Simulation summary

PBE gives tetragonal Sr₂ZrNbO₆ (P4/mmm) (relaxed from P4/mmm) (remark: doubtful: it includes the strain energy of another functional's geometry) an E_f of -3.05 eV/atom. rVV10 predicts that 3C-silicon carbide has an E_f of -0.27 eV/atom. Experiment gives it a formation enthalpy of -66.9 kJ/mol (cubic, 298 K). PBE predicts that tetragonal HfZrGeTiO₈ (I-4) has an E_f of -2.90 eV/atom. PBE predicts that orthorhombic In₅Al₂PAs₆ (Imm2) (remark: doubtful: it includes the strain energy of another functional's geometry) has an E_f of -0.29 eV/atom. PBE predicts that tetragonal Ba₃ZrPb₂O₉ (P4/mmm) has an E_f of -2.23 eV/atom. PBE predicts that VFeIrGe (F-43m) (remark: not the ground state) has an E_f of -0.20 eV/atom. r2SCAN predicts that monoclinic PtPdNi₂Si₄ (Pm) (remark: doubtful: it includes the strain energy of another functional's geometry) has an E_f of -0.51 eV/atom. PBEsol predicts that monoclinic HfZr₂SiO₈ (Pm) has an E_f of -3.25 eV/atom.